- W5S6Se4 [Cm], neutral Se-on-S antisite (site 4 of 6), 30-atom cell, from the pure elements: DFT-LDA (remark: doubtful: it includes the strain energy of another functional's geometry) formation enthalpy 0.86 eV
- AlScY2O6 [R3, no. 146]: HSE06 hybrid DFT calculated max. energy gap near E_F 6.408 eV, calculated energy gap between occupied and unoccupied states 6.408 eV